DFT results

Task: estimate the r2SCAN+rVV10 result for HfMoSe3Te (space group P3m1).
Answer: volumetric mass density 7.358 g/cm^3, avg. NN distance rNN 2.640 angstrom, unit-cell parameter a 3.547 angstrom, cell parameter along the c axis 13.24 angstrom and average nearest-neighbor distance at the 6-coordinate Hf site 2.656 angstrom

Q: What does r2SCAN meta-GGA give for BiLaNa2S3Te (space group Pm, #6)?
A: The volumetric mass density is 4.753 g/cm^3, the avg. NN distance rNN is 2.878 angstrom, the unit-cell parameter a is 7.346 angstrom, the b-axis length is 4.238 angstrom, the cell parameter along the c axis is 7.407 angstrom and the β (conventional cell) is 110.6 degrees.